We ran r²SCAN+rVV10 on orthorhombic MnCs₂Te₃ in Cmcm, No. 63 and found that its total magnetic moment per atom is 0.00 μB per atom.